DFT results

Q: What does rev-vdW-DF2 give for CH<sub>3</sub>NCH<sub>2</sub> on Rh(111)?
A: The shortest bond from adsorbate C to surface Rh is 2.07 Å, the shortest bond from adsorbate N to surface Rh is 2.06 Å, the C-H bond length within the adsorbate is 1.10 Å and the longest C-N bond length within the adsorbate is 1.47 Å.